DFT results

At the PBEsol level, Ge2ZrTiO6 [Pmm2] (remark: doubtful) shows a hole effective mass (harmonic mean over directions) of 0.632 m_e.
At the PBE level, MgCdSn2O6 [R3] (at 8 GPa) shows an electron effective mass of 0.24 m_e.
According to HSE06@PBE, GeSi2N4 [R3m] (at 10 GPa) has a calculated band gap of 4.13 eV.
At the PBE level, B19 TiPd [Pmma] (+4.5% uniaxial strain along [010], other dimensions held) shows a density of states within about 0.2 eV of the Fermi energy of 1.433 states/eV per atom, an average Fermi velocity of 2.503 10⁵ m/s, a strain-induced change in total energy of 21.93 meV/atom and a σ (uniaxial, tension positive) of 9.025 GPa.
According to r²SCAN+rVV10, Ti2MoRu3Si3 [Amm2] (remark: doubtful: it includes the strain energy of another functional's geometry) has a heat of formation of -0.71 eV per atom.
According to PBE, Fe2IrPd [P4/mmm] (+0.8% biaxial strain in the (001) plane) has a maximum atom-resolved spin moment of 2.896 μ_B, a strain-induced change in total energy of 1.333 meV/atom and a mean biaxial stress (tension positive) of 1.852 GPa.
According to PBEsol, cubic PbZrO3 [Pm-3m] (remark: doubtful: it includes the strain energy of another functional's geometry) has a ΔE relative to Amm2 of 21.01 meV/atom.
According to GFN1-xTB (tight binding), InGaAl2P4 [R3m] (+0.75% biaxial strain parallel to (10-10)) has a strain-induced change in total energy of 1.035 meV/atom and a mean biaxial stress (tension positive) of 0.967 GPa.
At the MACE-MPA-0 (machine-learned potential) level, OsFeNi6 [C2/m] (-1.5% biaxial strain parallel to (001)) shows a strain-induced change in total energy of 6.594 meV/atom and a mean biaxial stress (tension positive) of -6.216 GPa.
At the HSE06@PBE level, Na2SrSnO4 [P-6m2] (uniaxially strained by +1.6% along [0001]) shows a calculated smallest direct gap of 2.507 eV.
At the LDA level, CoCu [P-6m2] shows a net magnetization of 0.71 μB per atom.
At the r2SCAN level, NaFeHf2O6 [Amm2] (remark: not the ground state) shows a heat of formation of -2.69 eV per atom.
According to PBE+D3, a two-dimensional (2D) nanosheet of bismuth(III) sulfide (uniaxially strained by +6% along a shortest lattice vector, transverse dimensions unchanged) has an E_vac − E_CBM of 5.74 eV.
At the PBEsol level, a sheet of FeGaO2Cl2 (remark: not the ground state) shows a ⟨dNN⟩ of 2.072 angstrom, a thickness between the outermost atoms of 5.196 angstrom, a lattice constant a of 3.249 angstrom, a b-axis length of 3.745 angstrom and a mean bond length between the Ga site and its 4 nearest neighbours of 2.013 angstrom.
According to RPBE+SOC, fcc tin (uniaxially strained by +1.2% along [111]) has a density of states within about 0.2 eV of the Fermi energy of 0.533 states/eV per atom and an average Fermi velocity of 14.87 10⁵ m/s.
At the Stillinger-Weber (force field) level, CdHgSeTe [Pmm2] (remark: without LO-TO splitting) shows an ω_max(Γ) of 232 cm-1.